Task: estimate the r²SCAN+rVV10 result for tetragonal P42/nmc Hf₀.₅Zr₀.₅O₂ with Ce substituting 18.8% of the cations (no applied stress, one SQS realization with cell contents Hf₁₃Zr₁₃Ce₆O₆₄) (remark: the tetragonal cell is distorted, and is tetragonal only on average).
Answer: unit-cell volume per cation site 34.74 Å^3

Q: What does HSE06+rVV10 on r²SCAN+rVV10 geometries give for one W atom on free-standing monolayer 1H-WS2 with a vacancy of one W and three of its S neighbours (cut from the upper face) (remark: the same calculation in r2SCAN+rVV10 missed its lab check)?
A: The Eb at the lowest-energy site, relative to the free atom (positive = bound) is 9.58 eV and the energy at the global minimum site vs. adatom on the pristine sheet is -8.22 eV.

Q: What does ωB97M-V/SMD//B3LYP-D4 with 12 explicit outer waters give for [Ca(OH)₂(H₂O)₅] in aqueous solution (pentagonal bipyramid, 2S+1 = 1)?
A: The net IAO charge on the outer-sphere waters is -0.09 e.

Task: estimate the r2SCAN meta-GGA result for an In atom (bonded to 6 O; 3.49 Å from the defect) at an O vacancy holding one H (charge -1; as H on metal; the missing O was bonded to 1 In, 1 Ga and 2 Zn; nearest metals Ga at 1.5 Å, In at 1.9 Å, Zn at 2.2 Å, In at 3.0 Å and In at 3.6 Å) in amorphous In-Ga-Zn oxide (In:Ga:Zn = 2:1:2) (remark: not checked against measurements; a learned potential made the glass; metals trap two of the electrons, and in HSE06 such forms are almost never as stable as charge +1; without the cell's charged background, about 0.2 eV higher per unit of positive charge; with the core hole its sign may differ).
Answer: In 1s binding energy shift without final-state effects, relative to the In average in the defect-free film -0.27 eV and In 1s binding energy shift in the initial-state approximation, relative to the same atom without the defect -0.24 eV

Task: estimate the HSE06 hybrid DFT result for O at an interstitial site in low-density amorphous InGaZnO₄, ρ = 5.24 g cm⁻³ (at a site where it rests at charge 0 as a peroxide ion, with O bonded to Ga at 1.87 Å, Zn at 2.11 Å, and O bonded to Ga at 1.91 Å, In at 2.54 Å, Fermi level at the conduction band minimum, against ½O2) (remark: a learned potential made the glass; not checked against measurements, and a related check on crystals missed; a single hole may be bound too weakly; one site in one model; a lower form of another sort isn't counted).
Answer: charged-state formation energy (q = -1) 0.49 eV

Q: What does r²SCAN-D4/SMD//B3LYP-D4 give for the combined attack of HF and H₃O⁺ in aqueous solution that cleaves the Si–N bond at a SiF-NH vertex of the Si₄(NH)₆ cage (silicon nitride cluster model, H on the other vertices) (with 3 extra water molecules treated explicitly, 1 mol L⁻¹ preassembled etchant, via an associative pathway) (remark: this method missed its lab check; in ωB97M-V/SMD it lies below a neighboring minimum, so is no barrier from that side)?
A: The G_rel(TS2) at 25 °C (Si–N bond rupture, isolated reactants = 0) is -82.8 kJ mol⁻¹.

Task: estimate the LAK result for oxygen vacancy in TaN(001)/amorphous SiO₂/TaN(001) capacitor stack with 4.0 nm⁻² of additional oxygen (3.9 angstrom from the electrode's outer atomic plane at interface no. 2, inside non-crystalline SiO₂, bonding partners 2 Si, 8.0×10¹³ per square centimetre) (remark: one site in one model; in the electrode's N vacancy, the O ends in a void beside the site; not checked against measurements).
Answer: energy to transfer this site's O into an inner interstitial site of the electrode (negative if energetically favourable) 2.30 eV and energy change on transferring O from this site to a pre-existing N vacancy in the gate metal (negative if favorable) 2.62 eV

Task: estimate the HSE06 hybrid DFT result for Ru on Hf's site in monoclinic HfO2 (P21/c) (net spin 1 μB at charge -3 and 0 μB at charge -4, in a metastable form at charge -3) (remark: one charge is never the lowest (negative U)).
Answer: total mass-weighted distortion ΔQ (-3/-4) 9.27 amu^½ Å and largest atomic displacement between the -3 and -4 charge states 0.94 Å

Task: estimate the r²SCAN on r²SCAN+rVV10 geometries result for a surface Ru atom (bonded to 9 Ru, and to Cl of the adsorbate; 1.2 Å below the adsorbate-free surface's top heavy atom; one of 2 alike) beside intact adsorbed ZrCl4 on Ru(0001)-(2×2) with 0.25 ML of O in hcp sites (θ = 0.99 nm⁻²).
Answer: Q_Bader of Ru (ground state) 0.11 e and Bader charge on Ru in the core-hole state, including the charge of the hole -0.18 e

Task: estimate the r²SCAN+rVV10 result for Si3H8 adsorbed on amorphous Al2O3 with 7.2 OH per nm² (1.11 nm² cell) (remark: includes a surface proton's move; one patch of a glass that a learned potential made; the slab has a lower form).
Answer: closest-contact distance r_min from adsorbate H to surface H 1.88 Å

Task: estimate the HSE06 on r²SCAN geometries result for the intrinsic stacking fault on (111) in GaP (F-43m) (with 10×10²⁰ free holes per cm³) (remark: not checked against measurements).
Answer: fault energy per unit area 34.5 mJ/m²

Q: What does a collision-limit estimate on PBE0-D3(BJ) give for the gas-phase reaction [Mg(NEt2)2]2 → 2 Mg(NEt2)2 (remark: not checked against measurements)?
A: The log10 of the upper-bound first-order rate constant (s⁻¹) in the high-pressure limit at 200 °C is -4.1, the log10 of the upper-bound first-order rate constant (s⁻¹) in the high-pressure limit at 300 °C is 0.3 and the log10 of the upper-bound first-order rate constant (s⁻¹) in the high-pressure limit at 400 °C is 3.3.

Q: What does HSE06 hybrid DFT give for O_ad on free-standing puckered single-layer SnSe (remark: the same atoms are lower as another defect; depends on the cell's size; not checked against measurements)?
A: The binding energy of the free neutral atom to the sheet (positive if bound) is 3.40 eV.

Q: What does HSE06 hybrid DFT give for a Zr vacancy (V_Zr) in ordered Hf₀.₅Zr₀.₅O₂ (Pc) (polar orthorhombic phase, Hf and Zr in alternate (001) planes, charge -3, spin 1/2, about C1 symmetry, nucleus: Zr with 7 O at 2.03 to 2.28 Å, 3.2 Å from the atom with the most spin) (remark: this charge is never the stable one; the isotropic part lacks core polarization)?
A: The Zr-91 spin-dipolar hyperfine constant A_dip (A∥ = A_iso + 2A_dip) is -0.15 MHz.

Q: What does LAK on r²SCAN geometries give for a Ga atom (neighbours O at 1.87, 1.88, 1.98 and 2.04 Å; nearest metal Ga at 2.80 Å; 1.64 Å from the defect) at an O vacancy (charge +1; the missing O was bonded to 1 Ga and 2 Zn; nearest metals Ga at 1.6 Å, Zn at 1.9 Å, Zn at 1.9 Å, Zn at 3.4 Å and Zn at 3.5 Å) in gallium zinc oxide (amorphous, 1 Ga per 1 Zn) (remark: not checked against measurements; a learned potential made the glass; the isotropic part lacks core polarization; this form is never the stable one in HSE06)?
A: The isotropic average Tr(A)/3 of the ⁶⁹Ga hyperfine tensor is 639 MHz, the smallest-magnitude principal component of the ⁶⁹Ga HFC tensor is 610 MHz, the principal ⁶⁹Ga HFCC (middle in magnitude) is 612 MHz and the ⁶⁹Ga hyperfine coupling Azz (largest-magnitude principal value) is 694 MHz.

Task: estimate the optB88-vdW//r²SCAN+rVV10 result for the reaction O-H* + Ir(acac)3 → O-Ir(acac)2* + Hacac (Ir(acac)3 = tris(acetylacetonato)iridium) at a full inhibitor layer of (dimethylamino)trimethylsilane (bound by SiMe3(NMe2) + H* → SiC3H9* + C2H7N; 0.7 per nm²) on methylated amorphous SiO₂ with 2.8 Si-CH₃/nm² and 1.4 OH/nm² (model of SiOCH) (in-plane cell area 1.45 nm²) (remark: not checked against measurements; one patch of a glass that a learned potential made; the slab may have a lower form).
Answer: transition-state energy relative to the separated reactants 1.03 eV, reaction energy from the separated reactants to the adsorbed products 0.21 eV and reaction energy from the separated reactants to the separated products 2.10 eV